- gaseous GaMe2(SiCl3), name: dimethyl(trichlorosilyl)gallium: G0W0@ωB97X-D3(BJ)//ωB97X-D3(BJ) vertical ionization energy from occupied level 1 (counted from the HOMO, degenerate levels as one) 9.6 eV
- gaseous Nb(NtBu)Cl2, name: (tert-butylimido)dichloroniobium: G0W0@ωB97X-D3(BJ)//ωB97X-D3(BJ) (remark: not checked against measurements) vertical ionization energy from occupied level 1 (counted from the HOMO, degenerate levels as one) 8.2 eV, vertical ionization energy from occupied level 2 (counted from the HOMO, degenerate levels as one) 9.9 eV, vertical ionization energy from occupied level 3 (counted from the HOMO, degenerate levels as one) 10.4 eV, vertical ionization energy from occupied level 4 (counted from the HOMO, degenerate levels as one) 11.8 eV, vertical ionization energy from occupied level 5 (counted from the HOMO, degenerate levels as one) 12.1 eV, vertical ionization energy from occupied level 6 (counted from the HOMO, degenerate levels as one) 12.6 eV
- gaseous Al(OAc)2, name: bis(acetato)aluminium: G0W0@ωB97X-D3(BJ)//ωB97X-D3(BJ) (remark: not checked against measurements) vertical ionization energy from occupied level 1 (counted from the HOMO, degenerate levels as one) 7.3 eV, vertical ionization energy from occupied level 2 (counted from the HOMO, degenerate levels as one) 11.8 eV, vertical ionization energy from occupied level 3 (counted from the HOMO, degenerate levels as one) 11.9 eV, vertical ionization energy from occupied level 4 (counted from the HOMO, degenerate levels as one) 12.4 eV, vertical ionization energy from occupied level 5 (counted from the HOMO, degenerate levels as one) 13.8 eV, vertical ionization energy from occupied level 6 (counted from the HOMO, degenerate levels as one) 14.4 eV
- gaseous PF2, name: phosphorus difluoride: G0W0@ωB97X-D3(BJ)//ωB97X-D3(BJ) (remark: not checked against measurements) vertical ionization energy from occupied level 1 (counted from the HOMO, degenerate levels as one) 9.2 eV, vertical ionization energy from occupied level 2 (counted from the HOMO, degenerate levels as one) 13.1 eV, vertical ionization energy from occupied level 3 (counted from the HOMO, degenerate levels as one) 14.0 eV, vertical ionization energy from occupied level 4 (counted from the HOMO, degenerate levels as one) 16.0 eV, vertical ionization energy from occupied level 5 (counted from the HOMO, degenerate levels as one) 16.7 eV, vertical ionization energy from occupied level 6 (counted from the HOMO, degenerate levels as one) 17.1 eV
- gaseous HfCl(NMe2), name: chloro(dimethylamido)hafnium: G0W0@ωB97X-D3(BJ)//ωB97X-D3(BJ) (remark: not checked against measurements; the spin-orbit correction may lower a closed shell slightly too much) vertical ionization energy from occupied level 1 (counted from the HOMO, degenerate levels as one) 6.7 eV, vertical ionization energy from occupied level 2 (counted from the HOMO, degenerate levels as one) 9.3 eV, vertical ionization energy from occupied level 3 (counted from the HOMO, degenerate levels as one) 11.4 eV, vertical ionization energy from occupied level 4 (counted from the HOMO, degenerate levels as one) 11.7 eV, vertical ionization energy from occupied level 5 (counted from the HOMO, degenerate levels as one) 12.1 eV, vertical ionization energy from occupied level 6 (counted from the HOMO, degenerate levels as one) 12.7 eV
- gaseous TaO2(OH), name: hydroxodioxotantalum: G0W0@ωB97X-D3(BJ)//ωB97X-D3(BJ) (remark: not checked against measurements) vertical ionization energy from occupied level 1 (counted from the HOMO, degenerate levels as one) 10.4 eV, vertical ionization energy from occupied level 2 (counted from the HOMO, degenerate levels as one) 11.3 eV, vertical ionization energy from occupied level 3 (counted from the HOMO, degenerate levels as one) 11.6 eV, vertical ionization energy from occupied level 4 (counted from the HOMO, degenerate levels as one) 11.9 eV, vertical ionization energy from occupied level 5 (counted from the HOMO, degenerate levels as one) 12.5 eV, vertical ionization energy from occupied level 6 (counted from the HOMO, degenerate levels as one) 12.9 eV
- gaseous Si(NEt2)(OMe)2, name: (diethylamido)dimethoxosilicon: G0W0@ωB97X-D3(BJ)//ωB97X-D3(BJ) (remark: not checked against measurements) vertical ionization energy from occupied level 1 (counted from the HOMO, degenerate levels as one) 7.4 eV, vertical ionization energy from occupied level 2 (counted from the HOMO, degenerate levels as one) 8.6 eV, vertical ionization energy from occupied level 3 (counted from the HOMO, degenerate levels as one) 9.2 eV, vertical ionization energy from occupied level 4 (counted from the HOMO, degenerate levels as one) 10.7 eV, vertical ionization energy from occupied level 5 (counted from the HOMO, degenerate levels as one) 11.1 eV, vertical ionization energy from occupied level 6 (counted from the HOMO, degenerate levels as one) 11.5 eV
- gaseous ZnFI, name: fluoroiodozinc: G0W0@ωB97X-D3(BJ)//ωB97X-D3(BJ) vertical ionization energy from occupied level 1 (counted from the HOMO, degenerate levels as one) 10.5 eV
- gaseous SnMeCl3, name: trichloro(methyl)tin: G0W0@ωB97X-D3(BJ)//ωB97X-D3(BJ) vertical ionization energy from occupied level 1 (counted from the HOMO, degenerate levels as one) 11.5 eV
- gaseous HfF4(PH3), name: tetrafluoro(phosphine)hafnium: G0W0@ωB97X-D3(BJ)//ωB97X-D3(BJ) (remark: not checked against measurements) vertical ionization energy from occupied level 1 (counted from the HOMO, degenerate levels as one) 11.9 eV, vertical ionization energy from occupied level 2 (counted from the HOMO, degenerate levels as one) 14.3 eV, vertical ionization energy from occupied level 3 (counted from the HOMO, degenerate levels as one) 14.7 eV, vertical ionization energy from occupied level 4 (counted from the HOMO, degenerate levels as one) 15.2 eV, vertical ionization energy from occupied level 5 (counted from the HOMO, degenerate levels as one) 15.6 eV, vertical ionization energy from occupied level 6 (counted from the HOMO, degenerate levels as one) 15.7 eV
- gaseous Ta(NEt2)2, name: bis(diethylamido)tantalum: G0W0@ωB97X-D3(BJ)//ωB97X-D3(BJ) (remark: not checked against measurements) vertical ionization energy from occupied level 1 (counted from the HOMO, degenerate levels as one) 5.5 eV, vertical ionization energy from occupied level 2 (counted from the HOMO, degenerate levels as one) 5.8 eV, vertical ionization energy from occupied level 3 (counted from the HOMO, degenerate levels as one) 6.1 eV, vertical ionization energy from occupied level 4 (counted from the HOMO, degenerate levels as one) 8.3 eV, vertical ionization energy from occupied level 5 (counted from the HOMO, degenerate levels as one) 8.9 eV, vertical ionization energy from occupied level 6 (counted from the HOMO, degenerate levels as one) 11.0 eV